Computed values

Nb5Te in C2/m, I substituting for Te, 1 in 4; r²SCAN; density of states within about 0.4 eV of the Fermi level 0.717 states/eV per atom
RhPtCu2 in P4/mmm, point defect Ni_Pt, 1 in every 8 substituted; GGA-PBEsol; density of states within about 0.4 eV of the Fermi level 1.375 states/eV per atom; spin polarisation near the Fermi level -5.31 %; net spin moment of the cell 2.015 μB; largest spin moment on one atom 0.339 μB
Au in Fm-3m, Ag substituting for Au, 3.7% Ag; r²SCAN; density of states within about 0.4 eV of the Fermi level 0.278 states/eV per atom
ordered MoVS1.5Se2.5 in P3m1; LDA; density of states within about 0.4 eV of the Fermi level 0.401 states/eV per atom; spin polarisation near the Fermi level -6.88 %; largest spin moment on one atom 0.690 μB
ErPdAsP in P4/nmm; r²SCAN; density of states within about 0.4 eV of the Fermi level 0.857 states/eV per atom; spin polarisation near the Fermi level -25.40 %; largest spin moment on one atom 2.842 μB
SrCa2Au in P4/mmm, Ni substituting for Au, 1 in 8; HSE; density of states within about 0.4 eV of the Fermi level 0.742 states/eV per atom
Mo2P3 in P-6m2, Te substituting for P (6-fold site), 1 in 21; LDA; density of states within about 0.4 eV of the Fermi level 0.291 states/eV per atom
La6GeAs3S2 in P-1, neutral As vacancy (site 1 of 2), 36-atom cell; r²SCAN; density of states within about 0.4 eV of the Fermi level 0.365 states/eV per atom
4Hb-TaSe2, point defect Sc_Ta (site 1 of 2), 1 in every 16 substituted; LDA (remark: doubtful: the cells may differ in a second way, such as a distortion that only some of them made, so their differences needn't come from the stated change); density of states within about 0.4 eV of the Fermi level 0.529 states/eV per atom
HfTa2Nb2C5 in C2/m; GGA-PBEsol; density of states within about 0.4 eV of the Fermi level 0.313 states/eV per atom
Ti5GaSi2 in I4/mcm, neutral Si vacancy, 32-atom cell; r²SCAN; density of states within about 0.4 eV of the Fermi level 1.078 states/eV per atom
V3Cr4 in R3m, point defect Ti_V (site 1 of 3), 1 in every 12 substituted; r2SCAN+rVV10; density of states within about 0.4 eV of the Fermi level 0.880 states/eV per atom
V2Pt2SSe7 in Pm; LDA; density of states within about 0.4 eV of the Fermi level 0.527 states/eV per atom; spin polarisation near the Fermi level 37.83 %; largest spin moment on one atom 0.867 μB
Mg2RuCoSb2 in C2/c, point defect Cu_Co, 1 in every 4 substituted; r2SCAN+rVV10; density of states within about 0.4 eV of the Fermi level 0.479 states/eV per atom; spin polarisation near the Fermi level 0.24 %; net spin moment of the cell 3.048 μB; largest spin moment on one atom 1.278 μB
Ru3CoAl4 in P4/mmm, neutral point defect V_Ru (8-fold site), 32-atom host supercell; r2SCAN+SOC; density of states within about 0.4 eV of the Fermi level 0.604 states/eV per atom
Ta2Se in P4/nmm; HSE06+D3(BJ); density of states within about 0.4 eV of the Fermi level 0.390 states/eV per atom
ordered VTa0.5Nb0.5O4 in Immm; r²SCAN (remark: doubtful: the run may have ended in a false, metastable or unconverged electronic or spin state); density of states within about 0.4 eV of the Fermi level 0.360 states/eV per atom; spin polarisation near the Fermi level 95.34 %
FeNi3B2 in C2, neutral Ni vacancy (next to 4 B, 4 Fe and 7 Ni), 36-atom cell; r²SCAN; density of states within about 0.4 eV of the Fermi level 0.569 states/eV per atom; spin polarisation near the Fermi level -30.53 %; net spin moment of the cell 17.25 μB; largest spin moment on one atom 2.695 μB
Pt2Al3 in P-3m1, point defect Zn_Pt, 8.33% Zn doping; LDA; density of states within about 0.4 eV of the Fermi level 0.188 states/eV per atom
Fe2Co2PtNi3 in Pmm2; optPBE-vdW; density of states within about 0.4 eV of the Fermi level 0.891 states/eV per atom; spin polarisation near the Fermi level -48.88 %; largest spin moment on one atom 2.873 μB
BaPd4SnP2 in P4/mmm, neutral point defect P_Sn, 32-atom host supercell; r2SCAN+SOC; density of states within about 0.4 eV of the Fermi level 0.547 states/eV per atom
LaCu2Sb2 in Cmme, P substituting for Sb (5-fold site), 1 in 12; GGA-PBEsol; density of states within about 0.4 eV of the Fermi level 0.316 states/eV per atom
La5Cu2Bi in I4/mcm, Ca substituting for La (12-fold site), 1 in 20; r²SCAN (remark: doubtful: the cells may differ in a second way, such as a distortion that only some of them made, so their differences needn't come from the stated change); density of states within about 0.4 eV of the Fermi level 1.035 states/eV per atom
TaMo3Se6Te2 in Cm, neutral point defect V_Se (site 3 of 6), 24-atom host supercell; r²SCAN (remark: doubtful: the average over energy may be far from the value at the Fermi level itself, and can even change the other way); density of states within about 0.4 eV of the Fermi level 0.215 states/eV per atom
ScMn6Ge6 in P6/mmm, point defect Sb_Ge (site 3 of 3), 1 in every 18 substituted; r²SCAN; density of states within about 0.4 eV of the Fermi level 0.386 states/eV per atom; spin polarisation near the Fermi level -8.46 %; net spin moment of the cell 38.05 μB; largest spin moment on one atom 2.475 μB
Ca3Mg8La in R3m; r²SCAN; density of states within about 0.4 eV of the Fermi level 0.674 states/eV per atom
FeIr2Al4 in P4/mmm; OFR2; density of states within about 0.4 eV of the Fermi level 0.328 states/eV per atom
BaPtGe in P213; optB88-vdW; density of states within about 0.4 eV of the Fermi level 0.306 states/eV per atom
Ba2Au3Ge in Pmm2, Pd substituting for Au (next to 3 Au), 4.17% Pd; HSE; density of states within about 0.4 eV of the Fermi level 0.393 states/eV per atom
NbMo2Si6 in C222, neutral point defect Nb_Mo, 36-atom host supercell; MVS; density of states within about 0.4 eV of the Fermi level 0.241 states/eV per atom
Co7Pt in Fm-3m, point defect Pd_Pt, 1 in every 4 substituted; GGA-PBEsol; density of states within about 0.4 eV of the Fermi level 1.134 states/eV per atom; spin polarisation near the Fermi level -63.22 %; net spin moment of the cell 48.32 μB; largest spin moment on one atom 1.799 μB
MgNiP in P4/nmm, point defect Ca_Mg, 1 in every 16 substituted; r²SCAN; density of states within about 0.4 eV of the Fermi level 0.540 states/eV per atom